Calculated properties

Task: estimate the r2SCAN ΔSCF result for an O atom (neighbours In at 2.04 Å (which has 5 O), In at 2.15 Å (4 O), In at 2.18 Å (5 O); 3.32 Å from the defect) at an O vacancy holding one H (charge -1; as H on metal; the missing O was bonded to 3 In and 1 Zn; nearest metals In at 1.9 Å, In at 2.1 Å, In at 2.6 Å, Zn at 2.7 Å and In at 2.9 Å) in amorphous In-Zn oxide (In:Zn = 2:1) (remark: not checked against measurements; a learned potential made the glass; it may ionize in a larger cell; metals trap two of the electrons, and in HSE06 such forms are almost never as stable as charge +1; without the cell's charged background, about 0.2 eV higher per unit of positive charge).
Answer: O 1s chemical shift in binding energy, referenced to the average of all O sites in the defect-free film -0.53 eV

Task: estimate the r2SCAN result for polar orthorhombic (Pca21) ZrO2 with Sr on 3.12% of the cation sites, compensating vacancies on 1.56% of the O sites and uncompensated vacancies on 3.12% of the O sites (stress-free, one quasi-random Zr31SrO61 cell, uniform polarization reversal through the tetragonal structure) (remark: not checked against measurements).
Answer: ferroelectric switching barrier 38.6 meV per formula unit, end-point energy difference of the switching path (final minus initial) at fixed dopant arrangement 32.0 meV per formula unit and spontaneous polarization P_s (half the switched charge along c) 43.8 μC cm⁻²